First-principles data

At the rigid-ion Morse (force field) level, SrCu<sub>2</sub>O<sub>2</sub> [I4<sub>1</sub>/amd] (under biaxial strain of +2% in the (001) plane, other dimensions fixed) (remark: doubtful: it relaxed to a cell whose proportions differ from the given one's by over 8%) shows an E(ε) − E(0) of 3.771 meV/atom and a half-trace of the in-plane stress tensor (compression negative) of 2.095 GPa. At the PET-OMat-S (machine-learned potential) level, Ru<sub>2</sub>IrCo<sub>3</sub>Ni<sub>2</sub> [Pmmm] (ε<sub>biax</sub> = +1.5% in the (001) plane) shows an E(ε) − E(0) of 5.204 meV/atom and a half-trace of the in-plane stress tensor (compression negative) of 4.446 GPa.